Simulation summary

formula & symmetry & system & theory & remark & result \\
\hline
SnGe6Se3Te4 & Cm & neutral Ge vacancy (site 4 of 6), 42-atom cell, from the pure elements & rVV10 & doubtful & formation energy 1.02 eV \\
TaNbCr4 & I-4m2 & - & DFT-LDA & - & density of states within about 0.4 eV of the Fermi level 1.131 states/eV per atom \\
hexagonal YNi3Cu2 & P6/mmm & - & MS0 & - & density of states within about 0.4 eV of the Fermi level 0.799 states/eV per atom \\
tetragonal Ba5Ga & P4/mmm & (110) surface plane, slab thickness = 11.7 Å & r²SCAN & - & mean distance to the nearest neighbour 3.901 Å; distance between the film's outermost nuclei 9.843 Å; shortest distance between two atoms 3.409 Å \\
K4InBr5 & I4/m & (001) surface, 13.1 Å film & MS-B86bl & doubtful: it includes the strain energy of another functional's geometry & surface energy 0.05 J/m2 \\
TiCr3C2Si2 & P3m1 & - & GGA-PBEsol & - & density of states within about 0.4 eV of the Fermi level 0.782 states/eV per atom; spin polarisation near the Fermi level 4.43 %; largest spin moment on one atom 0.458 μB \\
orthorhombic Al4NP2Sb & Pmm2 & - & GGA-PBEsol & - & density of states within about 0.4 eV of the Fermi level 0.164 states/eV per atom \\
orthorhombic Y2ScHf3Ir6 & Immm & - & r²SCAN & - & mean distance from Y to its 14 nearest neighbours 3.076 Å \\
trigonal Mg3Nb6O11 & P-3m1 & substitutional W impurity at the Mg site (6-fold site), 1-in-6 replacement & GGA-PBEsol & doubtful: the moment doesn't fit the electron count, so bands are partly filled on this k-mesh & net spin moment of the cell 2.105 μB; largest spin moment on one atom 0.787 μB \\
PbCd3Se2S2 & Cm & - & GGA-PBEsol & - & electron effective mass 0.29 m_e \\
tetragonal Pt7ZnSi2 & I4/mmm & (100) surface plane, slab thickness = 7.9 Å & GGA-PBEsol & - & density of states within about 0.2 eV of the Fermi level 0.607 states/eV per atom \\
triclinic Zr5S2 & P-1 & neutral Zr-on-S antisite defect, 28-atom cell, S-rich growth conditions & HSE & doubtful: it includes the strain energy of another functional's geometry & formation energy 7.28 eV \\